Relaxed structures from a DFT study of interstitial H near the interface of Al2O3 on Ge(001)

They can include metastable forms and reference structures, such as a clean host or a free molecule. Learned potentials proposed many of the starting structures, and made any amorphous part.

A periodic cell (Al52Ge96H5O90, net moment 1 μB), relaxed in r2SCAN:
243
Lattice="11.3521 0 0 0 11.3521 0 0.9681 0.4424 29.8057" pbc="T T T"
O 8.508 8.734 0.078
Ge 5.019 10.557 0.42
Ge 2.055 1.953 0.513
Ge 4.39 4.22 0.474
Ge 7.468 1.41 0.684
Ge 10.588 4.86 0.73
Ge 1.068 6.523 0.81
Ge 7.451 7.426 0.833
Ge 9.87 9.691 0.874
Ge 3.351 0.305 1.882
Ge 5.969 2.921 1.91
Ge 0.294 3.018 1.917
Ge 3.074 5.724 1.95
Ge 5.827 8.785 1.98
Ge 8.845 5.835 2.1
Ge 0.235 8.453 2.067
Ge 8.767 0.048 2.182
Ge 1.756 10.096 3.21
Ge 4.466 7.232 3.331
Ge 10.283 1.529 3.38
Ge 7.339 4.385 3.366
Ge 4.635 1.576 3.496
Ge 1.763 4.285 3.462
Ge 7.338 9.981 3.54
Ge 10.189 7.209 3.622
Ge 0.366 0.108 4.762
Ge 8.807 2.95 4.775
Ge 5.937 5.831 4.773
Ge 3.087 8.66 4.758
Ge 5.986 0.11 4.907
Ge 3.162 2.922 4.905
Ge 0.321 5.724 4.869
Ge 8.772 8.624 4.974
Ge 10.226 4.326 6.25
Ge 1.709 7.216 6.24
Ge 4.528 10.022 6.237
Ge 10.262 10.08 6.248
Ge 1.735 1.481 6.276
Ge 7.428 1.538 6.273
Ge 4.567 4.402 6.255
Ge 7.347 7.168 6.301
Ge 8.852 0.125 7.694
Ge 0.298 2.918 7.66
Ge 5.988 2.965 7.665
Ge 8.817 5.748 7.661
Ge 3.142 5.804 7.672
Ge 0.285 8.618 7.665
Ge 5.945 8.625 7.675
Ge 3.154 11.427 7.678
Ge 4.575 1.511 9.086
Ge 10.258 1.534 9.125
Ge 1.724 4.344 9.082
Ge 7.425 4.343 9.095
Ge 4.551 7.213 9.104
Ge 10.223 7.173 9.092
Ge 1.728 10.018 9.071
Ge 7.397 10.033 9.088
Ge 3.136 2.905 10.508
Ge 8.817 2.93 10.535
Ge 6.012 5.792 10.464
Ge 11.673 5.77 10.513
Ge 3.111 8.61 10.504
Ge 8.801 8.59 10.509
Ge 0.361 11.46 10.483
Ge 6.022 11.485 10.525
Ge 4.608 4.352 11.837
Ge 10.277 10.042 11.832
Ge 10.254 4.333 11.939
Ge 4.525 10.058 11.873
Ge 1.736 1.486 11.996
Ge 7.439 1.529 12.01
Ge 1.714 7.21 11.959
Ge 7.376 7.167 11.964
Ge 3.219 5.751 13.239
Ge 5.887 8.632 13.289
Ge 11.661 8.72 13.325
Ge 8.98 11.435 13.322
Ge 11.602 2.861 13.408
Ge 5.991 3.024 13.354
Ge 8.837 5.732 13.366
Ge 3.18 11.408 13.426
Ge 1.818 4.31 14.619
Ge 7.41 10.039 14.556
Ge 10.223 7.286 14.682
Ge 4.69 1.49 14.777
Ge 4.539 7.14 14.758
Ge 7.543 4.222 14.88
Ge 1.681 10.071 14.908
Ge 10.377 1.357 15.008
Ge 11.79 5.868 15.837
Ge 6.608 0.493 15.922
Ge 6.347 6.026 16.016
Ge 8.606 8.571 16.034
Ge 3.098 2.845 16.131
Ge 2.828 8.305 16.141
Ge 8.431 2.24 16.178
Ge 0.761 0.386 16.607
O 7.5 7.254 16.711
O 1.513 7.043 16.845
H 11.074 5.156 16.999
O 1.81 1.963 17.167
H 5.51 2.433 17.217
H 6.21 11.489 17.341
O 6.08 3.187 17.409
O 9.098 9.534 17.38
O 3.572 9.134 17.458
O 3.511 3.682 17.673
O 5.776 5.9 17.743
O 8.681 2.394 18.006
O 11.689 11.043 18.128
O 6.455 9.194 18.199
Al 5.122 4.368 18.471
Al 1.819 3.21 18.604
Al 0.972 6.803 18.602
Al 6.594 7.4 18.553
Al 4.761 9.206 18.69
Al 7.041 2.487 18.944
O 1.639 5.135 18.881
O 11.386 3.109 18.991
Al 8.349 9.414 18.988
O 5.801 1.3 19.129
O 1.266 8.366 19.204
O 10.725 6.262 19.341
O 8.124 7.63 19.41
Al 11.689 9.812 19.408
Al 9.858 2.265 19.547
O 5.041 7.714 19.589
O 6.551 4.017 19.698
O 10.05 9.208 19.849
O 4.307 4.849 19.92
O 4.435 10.449 19.908
Al 11.183 4.638 20.047
O 7.699 10.707 20.028
Al 6.012 11.338 20.178
O 8.096 1.963 20.314
O 2.463 3.06 20.26
Al 9.764 7.482 20.344
Al 2.647 4.973 20.412
O 10.235 0.744 20.567
O 9.751 3.791 20.691
O 1.342 10.733 20.715
O 2.917 6.631 21.127
Al 3.085 10.516 21.09
Al 5.618 4.457 21.172
O 1.01 5.02 21.34
Al 4.504 7.529 21.28
Al 8.5 0.353 21.355
Al 8.399 3.161 21.613
Al 11.592 0.472 21.665
O 5.634 6.16 21.722
O 11.138 7.443 21.739
O 8.757 6.989 21.821
Al 2.706 2.41 21.891
O 6.267 11.604 21.946
O 3.443 0.689 22.013
Al 1.36 6.681 21.963
O 3.51 9.035 22.002
O 4.578 3.299 22.08
O 6.242 8.548 22.11
O 0.949 1.921 22.337
O 7.237 4.242 22.335
Al 7.057 7.011 22.292
O 8.776 1.708 22.572
O 8.479 10.374 22.684
Al 4.92 0.656 23.04
Al 10.008 7.126 23.07
Al 6.757 9.884 23.13
O 11.248 10.915 23.164
O 2.564 3.283 23.502
O 1.685 6.765 23.624
Al 4.286 3.479 23.829
Al 3.851 9.112 23.758
O 5.116 10.424 23.836
O 7.387 6.463 23.958
Al 9.741 10.274 23.986
Al 0.882 2.716 24.063
Al 7.094 4.611 24.109
O 10.36 5.804 24.237
O 9.964 8.477 24.191
O 4.814 1.847 24.325
Al 8.84 1.857 24.291
O 10.27 2.915 24.432
O 4.433 7.635 24.373
O 5.289 4.802 24.524
O 7.351 2.789 24.579
O 2.578 10.043 24.64
Al 1.031 10.934 24.567
Al 12.105 5.944 24.74
O 7.12 9.137 24.848
O 9 11.592 25.003
O 1.301 1.254 25.062
O 0.855 4.257 25.188
Al 9.913 4.419 25.403
Al 4.88 6.374 25.434
Al 7.631 7.483 25.385
O 11.194 10.084 25.585
O 8.136 4.735 25.685
Al 10.697 8.272 25.952
Al 5.152 1.481 26.067
O 6.559 0.393 26.197
O 11.988 6.987 26.163
Al 7.28 3.263 26.343
Al 6.409 9.986 26.293
O 9.03 7.646 26.425
Al 3.223 10.153 26.373
O 3.705 0.585 26.467
O 6.321 6.898 26.47
O 2.749 3.105 26.653
O 3.749 5.89 26.706
Al 2.11 1.45 26.779
O 5.628 3 26.822
Al 8.373 11.695 26.75
O 8.487 2.166 26.928
Al 0.898 3.849 26.966
O 2.736 8.513 26.965
O 4.86 9.602 26.951
O 10.435 4.067 27.055
O 1.672 10.976 27.227
Al 2.124 6.839 27.276
O 7.903 9.97 27.338
Al 11.245 10.586 27.444
O 11.92 2.179 27.499
Al 3.461 4.353 27.606
O 9.966 11.759 27.583
O 10.695 8.922 27.662
Al 10.123 2.289 27.777
O 1.768 5.092 27.871
Al 8.967 8.671 27.967
Al 6.38 6.822 28.279
Al 3.864 8.613 28.437
O 6.221 5.181 28.86
O 7.985 7.448 28.901
H 5.548 10.507 28.874
O 2.597 1.36 28.973
O 2.536 7.327 28.975
Al 2.116 11.039 28.998
O 5.234 7.791 29.067
H 10.967 5.028 29.166
O 11.753 10.796 29.31
O 9.598 2.602 29.444
O 3.946 3.764 29.355
O 3.285 9.925 29.453
O 7.318 0.731 29.651

A periodic cell (Al52Ge96H5O90, charge -1), relaxed in r2SCAN:
243
Lattice="11.3521 0 0 0 11.3521 0 0.9681 0.4424 29.8057" pbc="T T T"
O 8.511 8.758 0.083
Ge 5.013 10.581 0.422
Ge 2.055 1.952 0.513
Ge 4.394 4.227 0.484
Ge 7.48 1.419 0.698
Ge 10.577 4.881 0.72
Ge 1.061 6.536 0.812
Ge 7.453 7.455 0.845
Ge 9.874 9.714 0.881
Ge 3.345 0.323 1.891
Ge 5.972 2.936 1.911
Ge 0.278 3.03 1.895
Ge 3.067 5.739 1.947
Ge 5.814 8.807 1.976
Ge 8.84 5.857 2.1
Ge 0.232 8.47 2.068
Ge 8.761 0.059 2.197
Ge 1.742 10.122 3.209
Ge 4.449 7.258 3.323
Ge 10.269 1.557 3.376
Ge 1.742 4.304 3.446
Ge 7.327 4.414 3.363
Ge 4.627 1.605 3.494
Ge 7.318 10.003 3.541
Ge 10.178 7.235 3.619
Ge 0.347 0.135 4.755
Ge 8.787 2.977 4.771
Ge 5.917 5.859 4.765
Ge 3.066 8.686 4.753
Ge 5.968 0.139 4.904
Ge 3.145 2.953 4.89
Ge 0.304 5.747 4.86
Ge 8.756 8.651 4.965
Ge 4.537 4.44 6.242
Ge 10.202 4.36 6.239
Ge 1.683 7.247 6.231
Ge 4.5 10.06 6.226
Ge 10.237 10.114 6.238
Ge 1.714 1.517 6.253
Ge 7.401 1.574 6.268
Ge 7.326 7.204 6.283
Ge 0.274 2.947 7.64
Ge 8.784 5.784 7.646
Ge 8.823 0.16 7.682
Ge 5.948 3.002 7.652
Ge 3.115 5.844 7.664
Ge 0.254 8.649 7.654
Ge 5.919 8.661 7.652
Ge 3.116 11.464 7.663
Ge 4.525 1.553 9.069
Ge 10.227 1.578 9.099
Ge 1.694 4.373 9.06
Ge 7.371 4.4 9.07
Ge 10.186 7.207 9.079
Ge 4.52 7.269 9.082
Ge 1.683 10.067 9.053
Ge 7.36 10.07 9.067
Ge 5.965 0.165 10.491
Ge 3.087 2.939 10.507
Ge 8.774 2.989 10.48
Ge 5.96 5.847 10.452
Ge 11.631 5.784 10.488
Ge 8.753 8.624 10.491
Ge 3.087 8.678 10.475
Ge 11.66 11.502 10.469
Ge 4.553 4.412 11.821
Ge 10.21 10.086 11.808
Ge 7.391 1.584 11.919
Ge 10.199 4.359 11.916
Ge 1.698 7.242 11.877
Ge 4.476 10.125 11.879
Ge 1.674 1.522 11.993
Ge 7.318 7.221 11.963
Ge 3.141 5.798 13.234
Ge 11.641 8.723 13.225
Ge 5.969 3.067 13.283
Ge 8.797 5.78 13.347
Ge 5.812 8.676 13.303
Ge 8.881 11.512 13.258
Ge 11.462 2.827 13.397
Ge 3.118 11.462 13.439
Ge 1.626 4.378 14.524
Ge 7.295 10.177 14.525
Ge 10.161 7.393 14.625
Ge 4.587 1.669 14.727
Ge 7.519 4.247 14.847
Ge 4.486 7.167 14.788
Ge 1.536 10.089 14.837
Ge 10.346 1.203 15.005
Ge 11.662 5.943 15.813
Ge 6.459 0.634 15.888
Ge 3.216 3.301 15.986
Ge 6.377 6.104 15.981
Ge 8.568 8.735 15.961
Ge 8.408 2.229 16.145
Ge 2.71 8.328 16.107
O 4.041 4.74 16.631
O 7.537 7.373 16.594
Ge 0.892 0.296 16.759
O 1.397 7.067 16.867
H 10.952 5.2 16.963
H 6.062 11.525 17.276
O 9.086 9.61 17.363
O 2.635 2.551 17.481
O 3.409 9.086 17.494
O 5.854 3.107 17.724
H 5.254 2.34 17.845
O 6.095 5.924 17.798
O 8.634 2.431 17.97
Al 4.967 4.615 18.11
O 6.344 9.21 18.141
O 11.801 10.575 18.069
Al 6.653 7.489 18.542
Al 1.026 6.659 18.619
Al 4.67 9.134 18.65
Al 1.717 3.214 18.751
O 1.835 5.061 18.816
Al 7.032 2.387 18.992
Al 8.572 9.393 19.017
O 11.347 3.07 19.053
O 5.846 1.138 19.184
O 10.746 6.141 19.348
O 8.195 7.646 19.375
O 1.391 8.092 19.477
Al 11.852 9.59 19.489
Al 9.835 2.182 19.584
O 5.045 7.665 19.574
O 4.436 4.683 19.749
O 10.177 9.091 19.872
O 4.424 10.348 19.919
O 6.908 3.75 20.134
O 7.771 10.539 20.083
O 8.188 1.715 20.21
Al 11.074 4.565 20.169
Al 6.067 11.126 20.155
O 2.49 3.032 20.328
Al 2.774 4.892 20.401
Al 9.801 7.386 20.36
O 10.308 0.668 20.607
O 9.68 3.688 20.733
O 1.401 10.633 20.756
Al 3.137 10.456 21.128
Al 5.639 4.401 21.153
O 3.051 6.478 21.194
O 1.045 4.988 21.271
Al 4.576 7.496 21.288
Al 8.13 3.156 21.432
Al 8.553 11.64 21.354
Al 11.652 0.389 21.684
O 5.671 6.096 21.66
O 8.768 6.919 21.825
O 11.143 7.347 21.752
Al 2.726 2.368 21.945
Al 1.415 6.642 21.903
O 6.241 11.422 21.946
O 3.464 0.643 22.044
O 3.53 8.962 22.03
O 4.525 3.35 22.081
O 6.25 8.446 22.143
Al 7.078 6.891 22.325
O 0.978 1.856 22.361
O 8.578 1.713 22.51
O 7.258 4.266 22.494
O 8.509 10.326 22.703
Al 4.938 0.569 23.059
Al 10.016 7.074 23.086
Al 6.767 9.831 23.111
O 11.27 10.86 23.185
O 2.572 3.223 23.558
O 1.682 6.71 23.586
Al 4.299 3.466 23.844
Al 3.855 9.049 23.785
O 5.119 10.356 23.886
O 7.395 6.443 24.016
Al 9.751 10.24 24.012
Al 0.876 2.663 24.081
Al 8.807 1.845 24.208
Al 7.116 4.578 24.206
O 9.985 8.435 24.203
O 4.858 1.821 24.294
O 10.362 5.762 24.26
O 10.268 2.86 24.414
O 4.436 7.583 24.412
O 5.295 4.77 24.583
Al 1.042 10.892 24.588
O 7.359 2.745 24.683
Al 12.115 5.908 24.727
O 2.584 10.001 24.652
O 7.147 9.123 24.859
O 9.017 11.602 24.991
O 1.299 1.211 25.089
O 0.843 4.218 25.195
Al 9.931 4.361 25.408
Al 7.649 7.481 25.412
Al 4.908 6.341 25.473
O 11.2 10.049 25.603
O 8.16 4.701 25.757
Al 10.718 8.236 25.967
Al 5.177 1.471 26.051
O 12.019 6.959 26.154
O 6.576 11.732 26.196
Al 6.426 9.979 26.293
O 3.725 0.568 26.443
Al 7.298 3.229 26.426
O 9.049 7.636 26.45
Al 3.252 10.131 26.376
O 6.341 6.893 26.501
O 2.76 3.081 26.65
O 3.776 5.868 26.744
Al 8.395 11.694 26.745
Al 2.131 1.423 26.787
O 5.618 2.981 26.854
Al 0.916 3.816 26.976
O 2.769 8.486 26.964
O 4.885 9.593 26.977
O 8.466 2.137 27.071
O 10.451 4.012 27.065
O 1.703 10.945 27.238
Al 2.148 6.811 27.278
O 7.926 9.968 27.339
O 11.953 2.15 27.533
Al 11.271 10.559 27.453
Al 3.486 4.318 27.609
O 10 11.736 27.568
O 10.727 8.892 27.684
Al 10.149 2.256 27.812
O 1.785 5.064 27.874
Al 8.989 8.674 27.979
Al 6.398 6.819 28.302
Al 3.878 8.595 28.446
O 6.249 5.175 28.878
O 7.997 7.46 28.917
H 5.539 10.543 28.872
O 2.644 1.338 28.972
O 2.535 7.319 28.975
Al 2.139 11.024 29.009
H 10.961 5.072 29.15
O 5.241 7.773 29.094
O 11.771 10.802 29.317
O 3.959 3.758 29.364
O 9.672 2.571 29.497
O 3.297 9.901 29.469
O 7.322 0.746 29.669

A periodic cell (Al52Ge96H5O90, charge -1), relaxed in r2SCAN:
243
Lattice="11.3521 0 0 0 11.3521 0 0.9681 0.4424 29.8057" pbc="T T T"
O 8.501 8.742 0.07
Ge 5.015 10.56 0.422
Ge 2.05 1.948 0.504
Ge 4.387 4.214 0.477
Ge 7.472 1.4 0.696
Ge 10.57 4.852 0.718
Ge 1.052 6.51 0.809
Ge 7.443 7.432 0.833
Ge 9.866 9.692 0.877
Ge 3.337 0.3 1.88
Ge 5.961 2.913 1.905
Ge 0.271 3.003 1.9
Ge 3.058 5.71 1.948
Ge 5.809 8.78 1.978
Ge 8.83 5.828 2.092
Ge 0.222 8.44 2.062
Ge 8.75 11.383 2.193
Ge 1.735 10.085 3.203
Ge 4.444 7.224 3.323
Ge 10.262 1.519 3.375
Ge 7.319 4.38 3.359
Ge 4.618 1.572 3.492
Ge 1.739 4.268 3.452
Ge 7.315 9.967 3.547
Ge 10.17 7.2 3.617
Ge 0.342 0.095 4.745
Ge 3.063 8.65 4.749
Ge 8.784 2.942 4.765
Ge 5.911 5.822 4.762
Ge 5.96 0.1 4.906
Ge 3.135 2.908 4.9
Ge 0.297 5.709 4.862
Ge 8.748 8.606 4.974
Ge 10.197 4.312 6.242
Ge 4.538 4.395 6.244
Ge 1.684 7.203 6.233
Ge 4.495 10.01 6.231
Ge 10.236 10.071 6.24
Ge 1.701 1.458 6.259
Ge 7.401 1.532 6.268
Ge 7.316 7.152 6.293
Ge 0.267 2.894 7.639
Ge 8.785 5.735 7.648
Ge 5.951 2.958 7.657
Ge 3.112 5.79 7.667
Ge 0.255 8.605 7.657
Ge 5.914 8.612 7.661
Ge 3.114 11.412 7.666
Ge 8.82 11.465 7.687
Ge 4.527 1.5 9.065
Ge 10.224 1.522 9.118
Ge 1.688 4.311 9.058
Ge 7.388 4.339 9.087
Ge 4.52 7.205 9.097
Ge 10.187 7.158 9.077
Ge 1.693 10.004 9.07
Ge 7.356 10.023 9.076
Ge 3.096 2.886 10.496
Ge 8.769 2.917 10.521
Ge 11.637 5.737 10.474
Ge 5.977 5.789 10.466
Ge 3.079 8.594 10.503
Ge 8.769 8.584 10.488
Ge 11.672 11.445 10.483
Ge 5.972 11.48 10.497
Ge 4.567 4.337 11.824
Ge 10.228 10.026 11.831
Ge 10.212 4.315 11.918
Ge 1.675 7.16 11.918
Ge 4.485 10.06 11.871
Ge 1.7 1.47 11.997
Ge 7.383 1.509 11.986
Ge 7.347 7.177 11.961
Ge 3.179 5.733 13.227
Ge 5.953 3.014 13.337
Ge 5.869 8.658 13.292
Ge 11.649 8.68 13.268
Ge 8.931 11.447 13.302
Ge 11.53 2.825 13.393
Ge 8.805 5.726 13.351
Ge 3.131 11.383 13.443
Ge 1.744 4.293 14.58
Ge 7.355 10.101 14.589
Ge 4.505 7.15 14.729
Ge 10.197 7.288 14.656
Ge 4.648 1.503 14.78
Ge 7.498 4.228 14.866
Ge 1.567 10.047 14.891
Ge 10.357 1.282 15.014
Ge 11.756 5.87 15.834
Ge 6.571 0.6 15.956
Ge 6.356 6.085 15.969
Ge 8.61 8.617 16.007
Ge 3.061 2.861 16.074
Ge 2.783 8.313 16.096
Ge 8.445 2.287 16.151
Ge 0.817 0.398 16.665
O 7.51 7.294 16.703
O 1.49 7.038 16.845
H 11.06 5.159 17.012
O 1.913 1.999 17.259
H 6.192 11.45 17.337
O 3.561 9.118 17.424
O 9.123 9.528 17.389
O 3.445 3.866 17.516
O 6.103 3.231 17.626
O 5.752 5.974 17.7
O 8.767 2.494 17.948
Al 5.003 4.419 18.212
O 6.451 9.213 18.223
O 11.735 11.015 18.182
Al 6.615 7.416 18.535
Al 1.846 3.269 18.59
Al 1.014 6.777 18.611
Al 4.74 9.176 18.656
H 5.029 1.413 18.85
Al 7.127 2.594 18.894
O 1.753 5.162 18.899
O 11.447 3.121 19.029
Al 8.42 9.374 18.997
O 1.323 8.324 19.255
O 5.84 1.312 19.355
O 10.773 6.219 19.367
O 8.151 7.604 19.402
Al 11.741 9.774 19.432
Al 9.914 2.244 19.543
O 5.048 7.72 19.596
O 4.499 4.756 19.84
O 10.1 9.16 19.864
O 4.445 10.458 19.872
O 8.195 1.789 20.145
O 6.963 3.873 20.125
Al 11.192 4.601 20.113
O 7.744 10.628 20.069
O 2.579 3.046 20.219
Al 6.075 11.161 20.264
Al 2.798 4.939 20.386
Al 9.802 7.437 20.356
O 10.322 0.721 20.603
O 9.749 3.744 20.682
O 1.391 10.696 20.746
Al 3.121 10.51 21.104
Al 5.7 4.468 21.214
O 3.015 6.564 21.157
Al 8.606 0.364 21.319
O 1.099 4.95 21.337
Al 4.561 7.538 21.299
Al 8.191 3.235 21.391
Al 11.668 0.456 21.684
O 5.674 6.174 21.719
O 8.789 6.998 21.838
O 11.191 7.367 21.754
Al 2.738 2.44 21.894
O 3.47 0.696 22.014
Al 1.424 6.6 21.967
O 3.559 9.034 22.008
O 6.23 11.503 21.991
O 4.567 3.371 22.091
O 6.28 8.547 22.129
O 0.997 1.927 22.329
Al 7.095 6.994 22.33
O 8.604 1.784 22.469
O 7.278 4.309 22.477
O 8.521 10.403 22.685
Al 4.906 0.622 23.087
Al 10.044 7.121 23.085
Al 6.786 9.905 23.138
O 11.282 10.927 23.182
O 2.582 3.28 23.527
O 1.733 6.709 23.632
Al 4.302 3.504 23.848
Al 3.863 9.101 23.779
O 5.117 10.408 23.898
O 7.403 6.493 24.007
Al 9.764 10.295 24.003
Al 0.894 2.712 24.065
Al 8.806 1.893 24.178
Al 7.121 4.628 24.192
O 10 8.487 24.189
O 4.832 1.861 24.322
O 10.376 5.805 24.259
O 10.27 2.902 24.393
O 4.449 7.626 24.38
O 5.301 4.813 24.57
O 2.583 10.035 24.648
Al 1.046 10.94 24.594
O 7.355 2.786 24.657
Al 12.119 5.935 24.754
O 7.152 9.171 24.858
O 9.007 11.652 24.973
O 1.313 1.259 25.078
O 0.846 4.244 25.197
Al 9.932 4.392 25.4
Al 7.642 7.521 25.41
Al 4.898 6.382 25.457
O 11.189 10.099 25.592
O 8.161 4.736 25.74
Al 10.711 8.278 25.96
Al 5.163 1.502 26.071
O 6.568 0.416 26.198
O 12.007 6.996 26.164
Al 6.422 10.014 26.301
Al 7.293 3.264 26.405
O 9.047 7.671 26.436
Al 3.247 10.154 26.381
O 3.72 0.588 26.457
O 6.331 6.925 26.489
O 2.759 3.105 26.648
O 3.767 5.895 26.725
Al 8.388 11.733 26.734
Al 2.129 1.45 26.802
O 5.615 3.021 26.847
Al 0.912 3.837 26.976
O 2.763 8.508 26.964
O 4.88 9.612 26.965
O 8.459 2.175 27.057
O 10.447 4.04 27.057
O 1.689 10.967 27.23
Al 2.14 6.835 27.281
O 7.925 9.999 27.332
O 11.943 2.176 27.532
Al 11.258 10.594 27.451
O 9.989 0.419 27.558
Al 3.487 4.344 27.602
O 10.716 8.929 27.671
Al 10.137 2.286 27.811
O 1.783 5.089 27.865
Al 8.98 8.696 27.979
Al 6.383 6.83 28.294
Al 3.865 8.609 28.452
O 6.225 5.186 28.867
O 7.985 7.464 28.896
H 5.547 10.516 28.873
O 2.63 1.348 28.951
O 2.525 7.335 28.977
Al 2.121 11.035 29.006
H 10.956 5.034 29.148
O 5.231 7.787 29.085
O 11.756 10.813 29.316
O 3.947 3.758 29.351
O 9.655 2.575 29.497
O 3.286 9.92 29.462
O 7.319 0.728 29.657
